First-principles data

PBE0-D3(BJ) run on gaseous [CaCl2]2 finished: smallest Ca-Cl interatomic distance, central atom to ligand = 2.449 angstrom, maximum centre–ligand Ca–Cl bond distance = 2.765 angstrom, IAO charge on the central Ca = 1.73 e, q_Bader(Ca), central atom = 1.60 e, M···M distance (M = central atom) = 3.282 angstrom